triclinic C14H11NO (space group P-1, no. 2) was studied in r2SCAN+rVV10, where its absolute value of eQV_zz/h at the nitrogen nucleus equals 3.16 MHz and its frequency of the uppermost N NQR line equals 2.77 MHz.
triclinic F7IrPb (space group P-1, no. 2) was studied in r2SCAN+rVV10, where its magnitude of the Ir spin magnetic moment with spin-orbit coupling equals 0.77 μB.
Within DFT (r2SCAN), monoclinic CoMnZn4 (space group C2/m, no. 12) is found to have a largest sphere-integrated spin magnetisation of 3.75 μB.
Fe2P-type Mn2P (space group P-62m) was studied in DFT (r2SCAN), where its net magnetic moment μ equals 1.37 Bohr magnetons per atom.
cubic CeP (space group Fm-3m, no. 225) was studied in r2SCAN+rVV10, where its C_abs/V of a small sphere in water (400–700 nm) equals 11 μm²/μm³ and its C_abs/V of a small sphere in water (700–1350 nm) equals 4.0 μm²/μm³.
monoclinic La4SbSe2Sn (space group P2/m, no. 10) was studied in r2SCAN+rVV10, where its second-order elastic constant C46 equals 19.9 GPa.
Li2RhIn (space group F-43m) was studied in DFT (r2SCAN), where its lightness in the CIE L*a*b* color space equals 84, its a* equals 0.00, its CIELAB yellow-blue coordinate b* equals 8 and its chroma (C*ab) equals 8.
Within DFT (r2SCAN), monoclinic Mg2Ni7 (space group C2/m, no. 12) is found to have a 3d orbital population per Ni atom (occupied states) of 8.9 and an occupied Ni 3d band centre relative to EF of -1.99 eV.